Computed values

r2SCAN+rVV10 run on 3R-MoTe2 (R3m), at 3 GPa finished: cell parameter a = 3.510 Å, length of lattice vector c = 20.45 Å, mass per unit volume = 8.020 g cm⁻³, avg. NN distance r_NN = 2.708 Å, d_min(Te–first shell) = 2.707 Å, longest Te bond length in the first coordination shell = 2.710 Å [experiment: MoTe2 (P63/mmc) at ambient pressure: density = 7.7 g/cm³]
DFT (r2SCAN) run on trigonal CsRb3K2As2 (#156), at 3 GPa finished: cell parameter a = 5.600 Å, length of lattice vector c = 10.44 Å, mass per unit volume = 3.615 g cm⁻³, avg. NN distance r_NN = 3.343 Å, d_min(As–first shell) = 3.233 Å, longest As bond length in the first coordination shell = 3.692 Å
HSE06+D3 run on orthorhombic cyanogen (C2N2) (#61), at 4 GPa finished: cell parameter a = 5.582 Å, lattice parameter b = 6.624 Å, length of lattice vector c = 5.706 Å, mass per unit volume = 1.638 g cm⁻³, avg. NN distance r_NN = 1.151 Å, d_min(C–first shell) = 1.151 Å
DFT (r2SCAN) run on SrNiAuCd (R3m), +1.5% biaxial strain in the (11-20) plane finished: cell parameter a = 4.576 Å, length of lattice vector c = 15.98 Å, mass per unit volume = 7.952 g cm⁻³, avg. NN distance r_NN = 2.726 Å, d_min(Sr–first shell) = 2.962 Å, longest Sr bond length in the first coordination shell = 3.609 Å
DFT (r2SCAN) run on tetragonal tantalum diboride (TaB2) (#141) finished: cell parameter a = 3.191 Å, length of lattice vector c = 10.73 Å, mass per unit volume = 12.32 g cm⁻³, avg. NN distance r_NN = 1.988 Å [experiment: TaB2 (AlB2 type, P6/mmm): density = 12.6 g/cm³ (X-ray density)]
hybrid DFT (HSE06) run on orthorhombic Tl2H2I3Br (#42), +0.5% biaxial strain in the (001) plane finished: cell parameter a = 8.629 Å, lattice parameter b = 11.36 Å, length of lattice vector c = 11.28 Å, mass per unit volume = 5.236 g cm⁻³, avg. NN distance r_NN = 2.254 Å, d_min(H–first shell) = 1.522 Å
DFT (r2SCAN) run on monoclinic Ba4CoCuO6 (#12) finished: cell parameter a = 5.744 Å, lattice parameter b = 12.80 Å, length of lattice vector c = 5.752 Å, mass per unit volume = 6.094 g cm⁻³, conventional unit cell angle β = 98.23 °
DFT (r2SCAN) run on BaPtAu4 (Cmmm), at 1 GPa finished: cell parameter a = 5.780 Å, lattice parameter b = 9.834 Å, length of lattice vector c = 4.500 Å, mass per unit volume = 14.55 g cm⁻³, avg. NN distance r_NN = 2.857 Å, d_min(Au–first shell) = 2.739 Å
hybrid DFT (HSE06) run on triclinic Ag2InAlS2Se2 (#1) finished: cell parameter a = 5.958 Å, lattice parameter b = 5.961 Å, length of lattice vector c = 6.929 Å, mass per unit volume = 4.869 g cm⁻³, avg. NN distance r_NN = 2.401 Å
DFT (r2SCAN) run on monoclinic Si6GeCSn4 (#5), -1.2% biaxial strain in the (001) plane finished: cell parameter a = 5.583 Å, lattice parameter b = 16.87 Å, length of lattice vector c = 5.706 Å, mass per unit volume = 4.499 g cm⁻³, avg. NN distance r_NN = 2.293 Å, d_min(Sn–first shell) = 2.267 Å
DFT (r2SCAN) run on monoclinic CdSnGeZnO4 (#6) finished: cell parameter a = 4.756 Å, lattice parameter b = 3.172 Å, length of lattice vector c = 7.708 Å, mass per unit volume = 6.188 g cm⁻³, avg. NN distance r_NN = 2.002 Å, conventional unit cell angle β = 91.43 °
r2SCAN+rVV10 run on monoclinic Zr2SnS6 (#12) finished: cell parameter a = 13.39 Å, lattice parameter b = 3.662 Å, length of lattice vector c = 8.764 Å, mass per unit volume = 3.939 g cm⁻³, avg. NN distance r_NN = 2.538 Å, conventional unit cell angle β = 104.6 °